Simulation summary

## tongbaite (chrome carbide)
r2SCAN meta-GGA results
remark: without LO-TO splitting
highest Γ-point phonon frequency: 659 cm⁻¹

## Pd2As (Cmc21)
r²SCAN + SOC results
remark: The undoped crystal's own electrons and holes change the coefficient by 10 μV/K or more up to 10²¹ per cm³ at 300 K, up to 10²¹ at 600 K and up to 10²¹ at 900 K, and the second set's often at heavier doping and lower temperature too. Those values, of which some even have their sign reversed, hang on the overlap, and on giving electrons and holes the same relaxation time. r2SCAN can close a real gap. HSE06 gives these bands no gap
c-axis Seebeck coefficient αc (undoped, T = 300 K): -11 uV/K
c-axis Seebeck coefficient αc (undoped, T = 600 K): -8 uV/K
c-axis Seebeck coefficient αc (undoped, T = 900 K): -5 uV/K

## Na2U2SiO8F2 (I41/amd), conduction electrons
r²SCAN + SOC results
remark: The electrons are so heavy that they may hop rather than move in bands, which the calculation assumes
S at carrier concentration 1e+18 cm⁻³ and T = 900 K: -857 uV/K
S at carrier concentration 1e+19 cm⁻³ and T = 900 K: -659 uV/K
S at carrier concentration 1e+20 cm⁻³ and T = 900 K: -460 uV/K
S at carrier concentration 1e+21 cm⁻³ and T = 900 K: -259 uV/K

## Ge2OF5 (C2/m), hole carriers
HSE06 + SOC results
S at carrier concentration 1e+18 cm⁻³ and T = 600 K: 767 uV/K
S at carrier concentration 1e+19 cm⁻³ and T = 600 K: 568 uV/K
S at carrier concentration 1e+20 cm⁻³ and T = 600 K: 370 uV/K
S at carrier concentration 1e+21 cm⁻³ and T = 600 K: 169 uV/K

## NaErSe2 (R-3m), at T = 600 K
r2SCAN meta-GGA results
median vg of heat-carrying phonons along the κ_max direction: 1.4 km/s
median lifetime of the phonons responsible for heat conduction along the easiest heat-flow direction: 4.8 ps

## Cu2MgGeTe4 (I-42m), at 300 K
r²SCAN+rVV10 results
50% thermal conductivity accumulation frequency: 30 cm⁻¹
90% thermal conductivity accumulation frequency: 71 cm⁻¹

## Zn2BeO3 (Imm2)
r2SCAN meta-GGA results
ΔE_hull: 64 meV per atom
cohesive energy: 4.56 eV atom⁻¹
density: 5.25 g/cm^3

## Ba3Er2Cu2PtO10 (C2/m), at T = 300 K
r2SCAN meta-GGA results
median MFP of heat-carrying phonons: 41 nm
median group velocity of heat-carrying phonons: 2.4 km/s
median relaxation time τ of the heat carriers: 13 ps

## Mg2Te3O8 (C2/c), hole carriers
HSE06 + SOC results
S at carrier concentration 1e+18 cm⁻³ and T = 900 K: 759 uV/K
S at carrier concentration 1e+19 cm⁻³ and T = 900 K: 561 uV/K
S at carrier concentration 1e+20 cm⁻³ and T = 900 K: 363 uV/K
S at carrier concentration 1e+21 cm⁻³ and T = 900 K: 167 uV/K

## LaIn(AsO4)2 (I-4), at T = 300 K
r2SCAN meta-GGA results
phonon thermal conductivity: 1.9 W/(m K)
lattice thermal conductivity κ_pure of isotopically pure material: 1.9 W/(m K)
phonon thermal conductivity κph in grains of size 100 nm: 1.7 W/(m K)
lattice component of thermal diffusivity: 0.76 mm²/s
CV per unit volume: 2.54 MJ/(m³ K)
heat-capacity-weighted anharmonic phonon linewidth as a percentage of frequency: 2.9

## Ca4Bi6O13 (Amm2), conduction electrons
HSE06 + SOC results
S at carrier concentration 1e+18 cm⁻³ and T = 900 K: -635 uV/K
S at carrier concentration 1e+19 cm⁻³ and T = 900 K: -436 uV/K
S at carrier concentration 1e+20 cm⁻³ and T = 900 K: -238 uV/K
S at carrier concentration 1e+21 cm⁻³ and T = 900 K: -53 uV/K

## fluorite-type PtGa2
r2SCAN meta-GGA results
electron-phonon interaction constant λel-ph: 0.69
share of the total EPC constant due to the three lowest-frequency phonon branches: 67 %
superconducting critical temperature Tc: 2.2 K
anisotropic superconducting transition temperature: 2.3 K
Tc (McMillan): 2.6 K
Tc (Allen-Dynes): 2.7 K
expt.: superconducting temperature 1.8 K (CaF2 type)

## FeTaMoO6 (P42nm)
r²SCAN+U and HSE06 results
elastic constant C11: 271 GPa
elastic constant C12: 170 GPa
elastic constant C13: 160 GPa
elastic constant C33: 318 GPa
elastic constant C44: 76.1 GPa
elastic constant C66: 183 GPa

## CoGaV3Se8 (R3m), at T = 300 K
r2SCAN meta-GGA results
frequency below which phonons contribute 50% of κL in 100 nm grains: 53 cm⁻¹
frequency below which phonons contribute 90% of κL in 100 nm grains: 90 cm⁻¹

## CaMg2AsP (P3m1), at 600 K
r2SCAN meta-GGA results
50% thermal conductivity accumulation frequency: 82 cm⁻¹
90% thermal conductivity accumulation frequency: 159 cm⁻¹

## ε-GaTe (P-6m2)
r²SCAN and r²SCAN+rVV10 results
remark: signs depend on the cell's orientation
r22: 2.43 pm/V

## Al4Sb3As (P-43m)
r2SCAN meta-GGA results
constant-volume temperature coefficient of the bandgap at 300 K: -0.33 meV/K
explicit (electron-phonon) part of the zero-point shift of Eg: -48 meV
phonon-induced band gap shift at 300 K (fixed lattice, including zero-point motion): -119 meV

## SnF3 (Fm-3m)
r2SCAN meta-GGA results
volume per atom: 20.6 Å³/atom

## ZnCrO4 (Cmcm)
r2SCAN meta-GGA results
Cr–O nearest-neighbor distance: 1.61 Å
Zn–O nearest-neighbor distance: 2.05 Å

## marcasite-type osmium ditelluride
r2SCAN meta-GGA results
position of the strongest Raman peak: 155 cm⁻¹
integrated intensity of the strongest Raman line as a percentage of the total: 75
Raman scattering efficiency S of the strongest mode: 21000 ×10⁻⁹ per cm per sr
spectrally integrated Raman efficiency (all bands): 28000 ×10⁻⁹ per cm per sr
isotropic average of the electronic dielectric tensor: 16.33

## 6H-perovskite Ba3NiRu2O9
r²SCAN+U and PBEsol+U results
ε∞: 6.45
vibrational part of the static dielectric constant: 12.7
refractive index (RI): 2.54
refractive index anisotropy (Δn): 0.321
sub-bandgap reflectance: 0.189
αe: 31.3 Å³ per formula unit

## BaAgScTe3 (P21/m)
r²SCAN+rVV10 results
cV(298 K): 0.217 J/(g K)

## CuSi2P3 (Cc)
r2SCAN meta-GGA results
high-frequency edge of the phonon DOS: 535 cm⁻¹
highest zone-centre LO frequency: 535 cm⁻¹
average phonon frequency: 305 cm⁻¹
first-moment Debye temperature: 585 K
width of the largest phonon bandgap: 26 cm⁻¹
zero-point energy correction: 56.7 meV per atom

## SrGaAlTe4 (P4/nbm)
r²SCAN+rVV10 results
high-frequency edge of the phonon DOS: 352 cm⁻¹
highest zone-centre LO frequency: 352 cm⁻¹
average phonon frequency: 132 cm⁻¹
first-moment Debye temperature: 253 K
width of the largest phonon bandgap: 59 cm⁻¹
zero-point energy correction: 24.5 meV per atom